Compound & Symmetry & System & Method & Computed direct gap E$_{g}$,dir [eV] \\
\hline
WSeTe & P6$_{3}$mc & - & HSE06@PBE & 1.850 \\
WMoO$_{6}$ & Pmma & -2% biaxial strain in the (100) plane & PBE & 0.213 \\